O4 Ta1 V1 in P-4m2 by GGA-PBE => formation energy -2.43 eV/atom
Co1 Cu1 In1 Ni1 in F-43m, using the CoNiCuAl cell parameters by RPBE (remark: doubtful) => density of states within about 0.2 eV of the Fermi level 1.211 states/eV per atom, spin polarisation near the Fermi level -54.15 %
Ge1 Mg1 O3 Zn1 in P3m1 by GGA-PBEsol => density 4.448 g/cm³, mean distance to the nearest neighbour 2.002 Å, lattice constant a 3.266 Å, lattice constant c 16.99 Å, mean distance from the Ge site to its 4 nearest neighbours 2.214 Å
O5 Si1 W1 in Amm2 by GGA-PBEsol => formation energy -2.13 eV/atom